At the r2SCAN level, Al₂Ir₂CoFeV₂ (space group No. 115) shows an Im ε_inter at ħω = 3 eV of 23 and an Im ε_inter at ħω = 5 eV of 10.
At the r2SCAN level, AlAu₃ (space group No. 71) shows an Im ε_inter at ħω = 0.5 eV of 36, an Im ε_inter at ħω = 0.75 eV of 43, an Im ε_inter at ħω = 1 eV of 56, an Im ε_inter at ħω = 1.25 eV of 31, an Im ε_inter at ħω = 1.5 eV of 22 and an Im ε_inter at ħω = 2 eV of 15.
According to r2SCAN, Mg3Rh2In2 (space group R-3m) has an Im ε_inter at ħω = 3 eV of 13 and an Im ε_inter at ħω = 5 eV of 6.4.
According to r2SCAN, CrTiB₄ (space group No. 191) has an Im ε_inter at ħω = 0.5 eV of 60, an Im ε_inter at ħω = 0.75 eV of 45, an Im ε_inter at ħω = 1 eV of 36, an Im ε_inter at ħω = 1.25 eV of 28, an Im ε_inter at ħω = 1.5 eV of 24 and an Im ε_inter at ħω = 2 eV of 21.
At the r2SCAN level, IrRuHfMg (space group No. 216) shows an Im ε_inter at ħω = 0.5 eV of 43, an Im ε_inter at ħω = 0.75 eV of 33, an Im ε_inter at ħω = 1 eV of 13, an Im ε_inter at ħω = 1.25 eV of 15, an Im ε_inter at ħω = 1.5 eV of 17 and an Im ε_inter at ħω = 2 eV of 16.
At the r2SCAN level, LaFe2Si (space group R-3m) shows an Im ε_inter at ħω = 3 eV of 11 and an Im ε_inter at ħω = 5 eV of 6.2.
According to r2SCAN+rVV10, Bi2SbAs3 (space group Pmmn) has an Im ε_inter at ħω = 3 eV of 4.7 and an Im ε_inter at ħω = 5 eV of 1.3.
According to r2SCAN, AuCuMn (space group No. 107) has an Im ε_inter at ħω = 0.5 eV of 37, an Im ε_inter at ħω = 0.75 eV of 16, an Im ε_inter at ħω = 1 eV of 7.5, an Im ε_inter at ħω = 1.25 eV of 8.9, an Im ε_inter at ħω = 1.5 eV of 9.3 and an Im ε_inter at ħω = 2 eV of 11.
At the r2SCAN level, InMgSr₄ (space group No. 123) shows an Im ε_inter at ħω = 0.5 eV of 76, an Im ε_inter at ħω = 0.75 eV of 39, an Im ε_inter at ħω = 1 eV of 29, an Im ε_inter at ħω = 1.25 eV of 18, an Im ε_inter at ħω = 1.5 eV of 12 and an Im ε_inter at ħω = 2 eV of 5.5.
At the r2SCAN level, AlHf₂ScC (space group No. 123) shows an Im ε_inter at ħω = 3 eV of 27 and an Im ε_inter at ħω = 5 eV of 6.9.
According to r2SCAN, gold(I) phosphide (space group No. 59) has an Im ε_inter at ħω = 0.5 eV of 47, an Im ε_inter at ħω = 0.75 eV of 36, an Im ε_inter at ħω = 1 eV of 40, an Im ε_inter at ħω = 1.25 eV of 32, an Im ε_inter at ħω = 1.5 eV of 27 and an Im ε_inter at ħω = 2 eV of 26.
At the r2SCAN level, YCa₂SrS₄ (space group No. 10) shows an Im ε_inter at ħω = 3 eV of 0.21 and an Im ε_inter at ħω = 5 eV of 4.2.